DFT results

Calculations on the (110) surface of Y4HfN5 (I4/m) (21.3 Å film) with r²SCAN yield a surface energy σ of 1.85 J/m². Calculations on the (110) surface of K2MnHgCl6 (P-1) (10.8 Å film) with PBEsol+DMFT (remark: not the ground state) yield a largest paramagnetic-state d-shell local moment at long times of 4.870 μB and a max. instantaneous d moment of 4.883 μB. With r²SCAN+D4, we obtain for the In2Mg7(11-20) surface (P-31m, no. 162) (11.0 Å thick layer) (remark: doubtful) a density of states within about 0.2 eV of the Fermi energy of 0.415 states/eV per atom. With r²SCAN, we obtain for a substitutional Sb impurity at the Sn site in Sn3Au4 (I-43d, no. 220) (substitution level 1/12) a density of states within about 0.4 eV of the Fermi energy of 0.349 states/eV per atom. Calculations on the Cd2MgSe3(11-20) surface (P-3m1, no. 164) (7.9 Å thick layer) with HSE yield a theoretical band gap of 1.20 eV. With HSE, we obtain for a neutral Sc monovacancy (site 1 of 4) in AlIn2Sc4N7 (Cm, no. 8) (42-site supercell) a theoretical largest eigenvalue gap in the neighborhood of the Fermi level of 1.804 eV, a theoretical gap between the highest occupied and lowest unoccupied levels of 0.000 eV and a highest spin magnetic moment among all atomic sites of 0.611 μB. Calculations on a neutral Mg monovacancy in ScMgNO (P4/mmm, no. 123) (32-site supercell) with r²SCAN+rVV10 yield a theoretical largest eigenvalue gap in the neighborhood of the Fermi level of 1.466 eV and a theoretical gap between the highest occupied and lowest unoccupied levels of 0.000 eV. With optPBE-vdW, we obtain for the AlMnSi(110) surface (I4mm, no. 107) (6.4 Å thick layer) a surface energy σ of 1.80 J/m².